Calculated properties

[PBEsol] Ra₂LaMoO₆ (space group Fm3̄m), -1.5% biaxial strain in the (001) plane: density of states within about 0.2 eV of the Fermi level = 0.364 states/eV per atom, energy relative to the unstrained cell = 6.983 meV/atom, mean in-plane stress, positive in tension = -4.802 GPa
[HSE06] Y3AgZn2 (space group P-3m1) (remark: without LO-TO splitting): highest zone-center phonon = 151 cm⁻¹